Calculated properties

r2SCAN+rVV10 on r2SCAN geometries gives amorphous TiSi₂O₆ with one added Ni atom (ensemble mean over amorphous models, lowest-energy site in each) (remark: not checked against measurements; a learned potential made the glass) a transition level ε(+1/+2) measured from the VBM of 2.12 eV. PBEsol gives H diffusion along the coincidence interface of Ru(0001) with bcc Ta(110) (6:5 coincidence cell, rotation angle 19.5°, Ta strained by 0.2% and -1.8%) (remark: the same calculation in r2SCAN missed its lab check; an idealized interface; the defect probably lies lower away from the interface; a lower state lies just beyond the searched zone) an energy difference between interstitial H and the most stable state of H there of 0.00 eV. r2SCAN+rVV10 predicts that a single W adatom on Ru(0001) with Zr in a quarter of its top layer (remark: not checked against measurements; the added element's arrangement is assumed) has a lowest hopping diffusion barrier of 2.474 eV. PBEsol gives a B–F defect pair (B_Ge–Fᵢ) in Ge (at the measured lattice, charge 0, Cs symmetry, local vibrational mode: the 2nd highest of 4, an asymmetric Ge-B-Ge stretch) a harmonic wavenumber for a supercell of 64 lattice sites with single-k-point sampling of 579 cm-1. RPBE//rev-vdW-DF2 predicts that the reaction Rh(acac)(CO)2* → Rh(acac)(CO)* + CO* on Rh(111) precovered with 11.4 Al per nm² (1.57 nm² cell, acac: acetylacetonate) (remark: the layer has a lower arrangement that the search missed; the surface itself rearranges; the search may have missed a lower arrangement of the layer; it binds differently on the clean surface) has a transition-state energy relative to that on the clean surface, both referenced to the gas phase of -1.05 eV. PBEsol (partly with r2SCAN force constants) + T-matrix and Boltzmann transport predicts that a Cu interstitial defect in cassiterite (SnO₂) (charge state +2, 1 unpaired electron, free-carrier scattering neglected, defect concentration 1×10²⁰ cm⁻³, directionally averaged) (remark: the same calculation in r2SCAN missed its lab check on dopants that give free carriers; the defect's scattering is probably a little low; leaves out scattering by the defect's spin or reorientation) has a κ_L (300 K, massless defect, IFC perturbation only) of 24.7 W m⁻¹ K⁻¹. PBEsol gives polar orthorhombic (Pca21) ZrO2 with Ge on 3.12% of the cation sites and Sn on 3.12% of the cation sites (stress-free, one quasi-random Zr30GeSnO64 cell, uniform polarization reversal through the tetragonal structure) (remark: not checked against measurements) a ΔE_sw (switching barrier) of 26.2 meV per formula unit, an energy difference between the reversed and initial states at fixed dopant positions of 3.7 meV per formula unit and a P_s along c (ΔP/2) of 49.0 μC/cm2. CCSD(T) with measured sublimation enthalpies and rev-vdW-DF2's formation energy of the solid gives the reaction 5 Ti(N(CH3)2)2Cl2(g) + 13 SiH3CH3(g) → Ti5Si3(s) + 10 CH3NCH2(g) + 10 SiH3Cl(g) + 3 H2(g) + 13 CH4(g) an enthalpy of reaction at 298 K of 11.14 eV. transition-state theory on rev-vdW-DF2//r2SCAN+rVV10 predicts that the reaction AlCH3(g) + H* → AlH(CH3)* (insertion in a surface bond) at a surface Al atom on AlN(0001) surface with hydrogen adatoms (75% H coverage of the top-layer atoms, lateral cell area 1.00 nm²) (remark: not checked against measurements) has a log10[k(1100 °C)/s⁻¹], starting from the adsorbed state of 8.3, a log10[k(1350 °C)/s⁻¹], starting from the adsorbed state of 9.0 and a log10[k(1600 °C)/s⁻¹], starting from the adsorbed state of 9.6. optB88-vdW//rev-vdW-DF2 gives CoH(PF3)4 adsorbed on Si-terminated CoSi2(111) precovered with 6.1 Co per nm² (1.49 nm² cell) (remark: the same calculation in rev-vdW-DF2 missed its lab check on clean surfaces; an adsorbed state may be short-lived) an E_ads (negative if bound) of -1.23 eV. PBE0-D3(BJ)//ωB97X-D3(BJ) gives SiCl(CH₃)₃ + GeH₂ → CH₃GeH₂SiCl(CH₃)CH₃ (insertion, gas phase) (remark: the same calculation in ωB97M-V missed its lab check on activation energies) a ΔH‡(298 K) relative to separated reactants on the singlet surface of 57.0 kJ mol⁻¹. r2SCAN+rVV10 gives WCl₅(ads) on freestanding ML-WS₂ (0.72 intact molecules per nm²) a shortest nonbonded distance from Cl of the adsorbed species to S of the substrate surface of 3.53 Å and a largest adsorption-induced change in W-Cl bond length of 0.004 Å. PBEsol predicts that the band of the antisymmetric C-H stretch of CH3 bonded to C (2 modes per cell) at the reacting site after the step (O)2Hf(NEtMe)2* + H2O → (O)2Hf(NEtMe)(OH)* + HNEtMe (earlier: Hf(NEtMe)4 binds at O-H and loses NEtMe as HNEtMe, then the grafted group loses NEtMe as HNEtMe to another O-H) on amorphous SiO2 with 4.1 OH per nm² (1.5 nm² cell) (remark: one small patch, and a learned potential made the glass; the product may have lower forms) has a mean bond length ⟨r⟩ of the stretching bonds of 1.103 Å. rev-vdW-DF2//r2SCAN+rVV10 gives Ta(NtBu)(NEt2)3 adsorbed on bare hexagonal La2O3(0001) (0.62 intact molecules per nm²) (remark: not checked against measurements) an adsorption energy E_ads (negative = exothermic) of -1.26 eV. r2SCAN on HSE06 geometries gives Te incorporated on the O sublattice in β-Ga₂O₃ [C2/m, No. 12] (charge +1, spin 1/2, on the O site with 3 Ga at a mean 1.91 Å, about Cs symmetry, nucleus: O with 4 Ga at 1.87 to 2.14 Å, 3.09 Å from the atom with the most spin) (remark: this charge is never the stable one) a nuclear quadrupole coupling constant of ¹⁷O of -1.76 MHz and an atomic spin population (Voronoi partitioning) of 0.023 electrons. r2SCAN + T-matrix gives Cu incorporated on the C sublattice in β-SiC (q = +3, off-site relaxation to a geometry resembling Cu_i + neighboring vacancy) (remark: not checked against measurements; the defect's scattering is probably a little low; a charged defect's resonance can depend on the cell's size) a frequency of the lowest phonon-scattering resonance, sharp or broad, determined from scattering phase shifts of 3.9 THz. PBE0-D3(BJ)//ωB97X-D3(BJ) predicts that the gas-phase silylation Ni(dmap)2 + Si2H6 → Ni(SiH3)(dmap) + SiH3OCH(CH2N(CH3)2)(CH3) (dmap: 1-dimethylamino-2-propoxide) (remark: not checked against measurements) has a molar reaction enthalpy Δ_rH at T = 298 K of 45.1 kJ mol⁻¹. r2SCAN+rVV10 predicts that a free-standing ZrO₂ slab (parent phase: polar orthorhombic Pca21, orientation: (010), cation layers: 6) (polar along c, each face carrying 2 NH₃ per 27 Å² surface cell) (remark: not checked against measurements; the bare film is only metastable) has a reaction energy per NH₃ taken up by the bare film (negative if exothermic) of -1.360 eV. PBEsol on HSE06 geometries predicts that Bi incorporated on the Si sublattice in beta-Si₃N₄ (charge -2, spin 1/2, about Cs symmetry, nucleus: N with 3 Si at 1.73 to 1.77 Å, 3.06 Å from the atom with the most spin, mean of 2 alike) has an isotropic part of the nitrogen-14 hyperfine tensor of 5.88 MHz, a ¹⁴N anisotropic hyperfine constant b (A∥ = a + 2b) of 1.17 MHz, a ¹⁴N nuclear quadrupole coupling constant of -2.09 MHz and an atomic spin population (Voronoi partitioning) of 0.037 electrons. r²SCAN gives Lu-doped polar orthorhombic HfO₂ (Pca2₁) with Lu on 6.25% of cation sites and charge-compensating vacancies on 1.56% of O sites (single-domain (111) epitaxial film at 0% in-plane biaxial strain, single Hf₃₀Lu₂O₆₃ SQS, 1 ∥ long axis, 3 ∥ polarization defined relative to the fluorite phase) (remark: not checked against measurements) a C11 of 373 GPa, a C22 of 400 GPa, a C33 of 401 GPa, a C23 of 131 GPa, a C13 of 111 GPa and a C12 of 145 GPa. PBE0-D3(BJ)//ωB97X-D3(BJ) gives gaseous Fe(NO)2 (name: dinitrosyliron) (remark: not checked against measurements) a vertical ionization energy of 8.49 eV, an electron affinity (adiabatic) of 1.59 eV and an E(neutral) − E(anion) at the anion's equilibrium geometry of 1.66 eV. LAK with a full core hole on r2SCAN geometries gives an O atom (neighbours Ga at 1.86 Å (which has 4 O), In at 2.09 Å (5 O), In at 2.21 Å (6 O)) in amorphous InGaZnO₄ with a low mass density of 4.75 g cm⁻³ (pristine, quenched model 8, 1 eV broadening, energies calibrated against the measured ZnO peak) (remark: not checked against measurements; a learned potential made the glass) a maximum cross-section σ_max of the 1st of 2 O K-edge absorption peaks of 0.90 Mb and an O K-edge XAS peak cross-section (peak 2 of 2) of 0.90 Mb. HSE06 predicts that a La–vacancy defect pair (La_Ca–V_F) in alpha-CaF₂ (charge-state-specific ground-state geometry) (remark: the supercell may bias an open shell's anisotropy; not checked against measurements) has a dE_f/dε_∥ ((001) biaxial strain, tension positive, charge state +1, E_F = E_VBM) of -76 meV/%, a lowest slope of formation energy vs. tensile strain among defect orientations, uniaxial stress along [110], charge +1, Fermi level at the valence band maximum of -24 meV/% and a maximum strain derivative of the defect formation energy over orientations, uniaxial tension along [110], charge state +1, Fermi level at the VBM of -16 meV/%. HSE06 on r2SCAN geometries predicts that an O atom (bonded to 3 In at 2.03 to 2.11 Å) (the lower in coupling of 2 such) in amorphous indium-gallium oxide (2:1 In:Ga) (quenched structure 7, no defects) (remark: such values missed their lab check; a learned potential made the glass) has a ¹⁷O quadrupolar coupling constant C_Q of 4.52 MHz.